{"compound": "reaction Ir(MeCp)(chd)* → Ir(chd)* + (MeCp)* on Ir(100)", "system": "chd: 1,3-cyclohexadiene", "method": "rev-vdW-DF2", "Ir-C distance in the transition state (breaking bond) [Å]": 3.27, "magnitude of the transition state's imaginary frequency (rigid slab) [cm-1]": 43, "net Bader charge on the adsorbate in the transition state [e]": 0.15, "zero-point correction to the forward barrier [eV]": -0.02}